[ωB97M-V/C-PCM//B3LYP-D4] hydrolysis of the Zr–O bond in the ZrO2 cluster model Zr(OH)3-OZr(OH)3 by H2O in aqueous solution, hydrolysis in pure water, 6 additional explicit water molecules (remark: this method missed its lab check; the change with temperature is unreliable; the metal has fewer neighbors than in many solids, so may react far more easily than its film; the metal may hold too few waters; ωB97M-V's barriers on metals are below measured ones; forms with a further bridge, which can be much lower, were left out): log10 k (Eyring, per bond, k in s⁻¹, 80 °C, pure water) = 3.9, log10 k (Eyring, per bond, k in s⁻¹, 160 °C, pure water) = 5.4